DFT (r2SCAN) gives alpha-Hg3S2Cl2 a ρ_calc of 6.60 g cm⁻³, an energy relative to competing phases of -64 meV atom⁻¹ and a cohesion energy of 1.96 eV atom⁻¹. When it is measured, the density is 6.895 g/cm³ (α (corderoite), body-centred cubic, directly measured).

isotropic Eliashberg theory in r²SCAN gives ScBeSi2 (space group I4/mmm) a r2SCAN superconducting transition temperature from isotropic Eliashberg theory of 1.4 K.

r²SCAN+rVV10 gives KBr3 (space group R-3m) an average volume per atom of 32 Å³ per atom.

DFT (r2SCAN) gives Y2RhAg (space group P4/mmm) a net magnetic moment μ of 0.0 μB per atom.

DFT (r2SCAN) gives NaIrSn4 (space group I4/mcm) a solar absorption efficiency of a flat surface of 47 %, a plasmonic FOM (−Re ε/Im ε) at 633 nm of 0.00, a R(633 nm) of 54 %, a visible light transmittance of a film 10 nm thick of 24 %, a difference in reflectivity between polarization directions at a wavelength of 633 nm of 4 points and an imaginary part of the interband dielectric function averaged over 800–2500 nm of 28.1.

DFT (r2SCAN) gives AgScP2S6 (space group P-31c) an ε_inf of 6.14.

r²SCAN+rVV10 gives Y8Ru4N3 (space group P4mm) a largest plasma energy ħω_p along any direction of 3.15 eV and a ħω_p,max − ħω_p,min of 2.47 eV.

DFT (r2SCAN) predicts that ReO3 (space group P6322) has a ρ_calc of 8.60 g cm⁻³, an energy relative to competing phases of 83 meV atom⁻¹ and an electronic density of states at the Fermi level N(E_F) of 0.20 per eV per atom. Experiment gives ReO3 (Pm-3m) a density of 7.43 g/cm³.

DFT (r2SCAN) gives Pd3SnPo (space group P-6m2) a calculated bandgap of 0.0 eV.

DFT (r2SCAN) predicts that W3Be2B2 (space group Imm2) has an energy width of the hyperbolic regime of 0.00 eV, a CIELAB chroma of 5, a CIELAB L* of 76, a CIELAB a* of 1, a CIE b* of 5 and a minimum plasma frequency over polarization directions of 4.17 eV.

r²SCAN+rVV10 gives InAlS2 (space group I4/mcm) a calculated minimum direct band gap of 0.32 eV.

G0W0@r²SCAN gives titanite (CaTiSiO5) (space group C2/c) a minimum direct gap from r²SCAN-based G₀W₀ of 5.44 eV and a smallest vertical gap minus band gap by single-shot GW on r2SCAN orbitals of 0.09 eV.

a calculation of effective masses (r²SCAN on HSE06's structure, without spin-orbit coupling) predicts that CaGa2N2 (space group R-3m) has a r²SCAN mean hole effective mass m_h* of 0.39 m_0, an electron density-of-states effective mass of 0.21 m_0, an electron effective mass in the lightest direction of 0.16 m_0, a heaviest principal electron mass of 0.25 m_0, an energy separation to the next conduction band at the CBM of 2.12 eV and a density of states effective mass of holes m_dh of 0.72 m_0.

DFT (r2SCAN) predicts that Rh2BeH2 (space group I4/mmm) has an average volume per atom of 8 Å³ per atom.

r²SCAN+rVV10 gives H2O (space group I41md) a calculated bandgap of 6.0 eV. Experiment gives H2O (ice, P63/mmc) an optical gap of 7.4 eV (ultraviolet absorption edge).

r²SCAN+U, with Dy³⁺ and U = 5 eV predicts that NaDyTi2O6 (space group R3) (U: 5, valence: 3) has an energy position of the topmost occupied 4f state from r²SCAN+U of -1.7 eV and a r2SCAN+U energy of the lowest unoccupied 4f state of 4.6 eV.